a-GaZnO (Ga:Zn = 5:1), Ga atom (bonded to 4 O at 1.82 to 1.87 Å) (the higher in coupling of 2 such), quenched structure 8, no defects
functional: r2SCAN
remark: such values missed their lab check; a learned potential made the glass
quadrupole coupling C_Q of ⁷¹Ga: 10.8 MHz
field-gradient asymmetry η: 0.83

alpha-Al2O3 [R-3c], Co on Al's site, charge -1, spin 3/2, about C3 symmetry, nucleus: Al with 6 O at 1.86 to 1.98 Å, 3.44 Å from the atom with the most spin, mean of 3 alike
functional: r2SCAN on HSE06 geometries
remark: the isotropic part lacks core polarization
isotropic ²⁷Al hyperfine coupling a: 0.83 MHz
axial ²⁷Al hyperfine coupling b (A∥ = a + 2b): 0.53 MHz

a bilayer of WSSe (Se-W-S from the bottom) on WSSe (S-W-Se from the bottom) in AbA BcB stacking, under a vertical pressure of 1 GPa, sites lettered from the bottom, anions in capitals
functional: r2SCAN+rVV10
remark: not checked against measurements
computed band gap: 1.55 eV

cubic Y2O3 [Ia-3], substitutional Ca impurity at the Y site adjacent to a substitutional N impurity at the O site, charge +2, spin 1, on the Y site with 6 O at a mean 2.28 Å, about C1 symmetry, nucleus: Ca with 5 O at 2.22 to 2.39 Å and 1 N at 2.45 Å, part of the defect, 2.45 Å from the atom with the most spin
functional: HSE06
quadrupole coupling eQVzz/h of ⁴³Ca: -6.15 MHz
field-gradient asymmetry η: 0.07
net spin on the atom (in its Voronoi cell): 0.021 electrons
net s spin on the atom (in its PAW sphere): -0.002 electrons
net p spin on the atom (in its PAW sphere): 0.002 electrons
net d spin on the atom (in its PAW sphere): 0.010 electrons

bare (10-10) surface of GaN, ordered monolayer of the sulfonic acid C6H6O3S (R-SO3H → RSO3* + H*, R = phenyl, H* on a surface anion), packing density 2.43 molecules/nm², 2 per supercell
functional: rev-vdW-DF2
mean number of bonds to the surface: 2 per molecule
mean bond length from the molecule's O to the surface's Ga: 2.01 Å

the reaction Ti(N(CH3)2)2Cl2* → Ti(N(CH3)2)Cl2* + N(CH3)2* on Si-terminated C49-TiSi2(021) (axes a < c < b)
functional: harmonic transition-state theory on optB88-vdW//rev-vdW-DF2
remark: the same calculation in rev-vdW-DF2 missed its lab check on barriers
log10 of the forward rate constant in s⁻¹ (200 °C): 8.8
log10 of the forward rate constant in s⁻¹ (300 °C): 9.5
log10 of the forward rate constant in s⁻¹ (400 °C): 10.0
log10 of the backward rate constant in s⁻¹ (300 °C, per site at unit coverages): 5.5
log10 of the reaction probability per collision from the gas (300 °C): 0.0

FE Hf0.5Zr0.5O2(111) (Pca2_1) between (111)-oriented platinum plates with no voltage across them, 6 cation planes thick, ordered alloy, fcc Pt strained to fit the film, abrupt single-domain model, polarization counted from cubic fluorite, with 1/2 H added for each outermost cation at its top interface, polarized toward the top interface, at the interface that the polarization points away from
functional: r2SCAN+rVV10
remark: not checked against measurements; an electrode reconstructed
distance from the film's outermost cations to the electrode's first plane: 3.01 Å
buckling of the electrode's first plane: 0.15 Å
Bader charge of the nearer half of the electrode: 0.38 e/nm²
mean Bader charge of the film's outermost O: -1.21 e
greatest height of the film's O beyond its outermost cations: 1.08 Å

CHCHCHCHCHCO(a) → CHCHCHCHCH(a) + CO(a) on the rhodium (100) surface
functional: r2SCAN+rVV10//rev-vdW-DF2
remark: not checked against measurements
reaction energy (each species adsorbed separately): -0.42 eV

Co(CO)2 on Al/Co-terminated CoAl(110) with 6.6 preadsorbed CO per nm², A = 0.91 nm²
functional: RPBE//rev-vdW-DF2
remark: the same calculation in rev-vdW-DF2 missed its lab check on clean surfaces; the program warned about an electronic state; the layer rearranges into a higher form than its reference, and a lower one may exist; a ligand is bound by another atom than usual
change in adsorption energy from the clean surface (positive if weaker): 1.47 eV

2H-MoS2, substitutional N impurity at the S site adjacent to a substitutional Nb impurity at the Mo site, 2H polytype, at the measured lattice, charge -1, Cs symmetry, local vibrational mode: the 3rd highest of 4
functional: r2SCAN
harmonic wavenumber: 537 cm-1
harmonic wavenumber (¹⁵N in place of ¹⁴N at the defect's N): 520 cm-1

the product complex of the gas-phase ligand exchange InH(CH3)2 + AlH3 → InH2(CH3) + AlH2(CH3), singlet
functional: ωB97X-D3(BJ)
entropy at 298 K and 1 bar relative to the separated reactants: -148.6 J/(mol K)
In-Al distance (additional bond between the two reactants): 2.75 Å
In-Al Mayer bond order (additional bond between the two reactants): 0.29
In-H distance (additional bond between the two reactants): 1.94 Å
In-H Mayer bond order (additional bond between the two reactants): 0.38
H-Al distance (additional bond between the two reactants): 1.74 Å

wurtzite Al0.67Sc0.33N(0001) film sandwiched between Ti-terminated TiN(111) electrodes under short-circuit conditions, 8 cation planes thick, ordered alloy with zigzag chains of the rarer cation, rock-salt TiN strained to fit the film, abrupt single-domain model, polarized from bottom to top, with one added N atom in the layer of cation plane 7 from the bottom, one per 55 Å², neutral cell, planes counted from the interface that the polarization points away from
functional: r2SCAN+rVV10
remark: not checked against measurements; the electrode is strained by up to 5.6%; the defect may be spread over several sites
density of states at the Fermi level in cation plane 1: 0.051 per eV per cation
density of states at the Fermi level in cation plane 2: 0.0076 per eV per cation
density of states at the Fermi level in cation plane 3: 0.00083 per eV per cation
density of states at the Fermi level in cation plane 4: 0.00014 per eV per cation
density of states at the Fermi level in cation plane 5: 0.00015 per eV per cation
density of states at the Fermi level in cation plane 6: 0.00088 per eV per cation

gaseous MoCl4(OiPr), name: tetrachloro(isopropoxo)molybdenum
functional: G0W0@ωB97X-D3(BJ)//ωB97X-D3(BJ)
remark: not checked against measurements
binding energy of occupied level 7 (counted from the highest, with levels of like energy grouped): 11.8 eV
binding energy of occupied level 8 (counted from the highest, with levels of like energy grouped): 12.4 eV
binding energy of occupied level 9 (counted from the highest, with levels of like energy grouped): 12.6 eV
binding energy of occupied level 10 (counted from the highest, with levels of like energy grouped): 12.8 eV
binding energy of occupied level 11 (counted from the highest, with levels of like energy grouped): 13.2 eV
binding energy of occupied level 12 (counted from the highest, with levels of like energy grouped): 13.3 eV

surface reaction MoI4* + SiCl3* ⟶ MoI3* + SiCl3I* on the Si-terminated Mo5Si3(110) slab
functional: harmonic transition-state theory on rev-vdW-DF2
remark: this method missed its lab check on barriers; only an estimate, as no saddle converged
log10 of the forward rate constant in s⁻¹ (200 °C, per site at unit coverages): -13.4
log10 of the forward rate constant in s⁻¹ (300 °C, per site at unit coverages): -8.5
log10 of the forward rate constant in s⁻¹ (400 °C, per site at unit coverages): -5.1
log10 of the backward rate constant in s⁻¹ (300 °C, per site at unit coverages): -12.7

aqueous cleavage of the Si-B bond of SiF3-BH3⁻ (a cluster model of boron-doped silicon) by F⁻, 3 additional explicit water molecules, 1 M etchant, associative mechanism
functional: LC-ωPBE-D3(BJ)/SMD//B3LYP-D4
remark: this method missed its lab check; continuum solvation is poor at so high a charge
Gibbs energy of the product complex relative to the separated reactants (25 °C): -54.3 kJ/mol

rutile SnO2 [P42/mnm], substitutional Ga impurity at the Sn site adjacent to a substitutional Sb impurity at the Sn site, charge +1, spin 1/2, about Cs symmetry, nucleus: Ga with 6 O at 1.96 to 2.16 Å, part of the defect, 2.16 Å from the atom with the most spin
functional: DD-PBE0 on HSE06 geometries
quadrupole coupling eQVzz/h of ⁶⁹Ga: 21.4 MHz
net spin on the atom (in its Voronoi cell): -0.007 electrons

hydroxylated m-ZrO2(-111) slab with 4.5 bridge-bonded OH per nm² of surface, F atom (bonded to Si) of intact adsorbed SiF4, adsorbed at a surface density of 0.75 × 10¹⁴ per cm²
functional: r2SCAN on r2SCAN+rVV10 geometries
remark: a bond of the surface opens
Bader charge of F (ground state): -0.84 e
Bader charge of F (with the core hole, counting its charge): 0.00 e
adsorbate's gain of Bader electrons with the core hole (which overstates the charge transfer): 0.16

gaseous Hf(CH3O)3(HCOO)
functional: ωB97X-D3(BJ)
dipole moment: 0.76 D

an extra Mo atom in amorphous Y2Si2O7, charge +5, Fermi level at mid-gap, mean over cells' lowest sites
functional: r2SCAN
remark: not checked against measurements; a learned potential made the glass
solution energy (against bulk Mo): 5.14 eV
solution energy (against a free Mo atom): -0.47 eV

a-InZnO (In:Zn = 1:3), O atom (bonded to 1 In and 3 Zn; 3.34 Å from the defect) at an O vacancy holding one H (charge +1; as H on metal; the missing O was bonded to 4 Zn; nearest metals Zn at 1.9 Å, Zn at 2.0 Å, Zn at 2.0 Å, Zn at 3.0 Å and Zn at 3.5 Å)
functional: HSE06 on r2SCAN geometries
remark: such values missed their lab check; a learned potential made the glass
quadrupole coupling C_Q of ¹⁷O: -1.93 MHz

transition state of the gas-phase protolysis SiCl(CH3)3 + CH3C(O)OH → SiCl(CH3)2(OC(CH3)(O)) + CH4, reaction path with 2S+1 = 1
functional: ωB97X-D3(BJ)
Si-C distance (breaking bond): 2.11 Å
Si-C Mayer bond order (breaking bond): 0.68
H-O distance (breaking bond): 1.33 Å
H-O Mayer bond order (breaking bond): 0.37
Si-O distance (forming bond): 1.94 Å
Si-O Mayer bond order (forming bond): 0.68

a-InGaO (In:Ga = 1:2), O atom (neighbours Ga at 1.85 Å (which has 4 O), Ga at 1.88 Å (4 O), Ga at 1.97 Å (5 O); 2.89 Å from the defect) at interstitial H (charge -1; as H on metal; nearest metals Ga at 1.7 Å, In at 1.9 Å, Ga at 3.0 Å, Ga at 3.3 Å and In at 3.3 Å)
functional: HSE06 ΔSCF on r2SCAN geometries
remark: not checked against measurements; a learned potential made the glass; usually not the lowest form at this charge; without the cell's charged background, about 0.2 eV higher per unit of positive charge
core-level O 1s binding-energy shift (relative to its element's mean in the defect-free film): 0.43 eV

single Sr atom on freestanding GaSe monolayer with one Se vacancy in the top Se layer, saddle-point geometry for through-sheet diffusion
functional: r2SCAN+rVV10
height above the sheet's mid-plane: 0.31 Å
Bader charge of Sr: 1.43 e
Hirshfeld moment of Sr: 0.00 μB
net spin moment: 0.0 μB
shortest Sr-Ga distance: 2.88 Å
shortest Sr-Se distance: 2.99 Å

Pd in place of one Si atom 4.5 Å below the Si-terminated CoSi2(111) surface
functional: RPBE on rescaled rev-vdW-DF2 geometries
remark: the same calculation in rev-vdW-DF2 missed its lab check on pure metals; the thin clean slab is slightly more stable with its upper planes slid
substitution energy (Pd taken from solid Pd, Si returned to solid Si): 0.76 eV
segregation energy (from the like site 6.1 Å deep, negative if this site is favored): -0.01 eV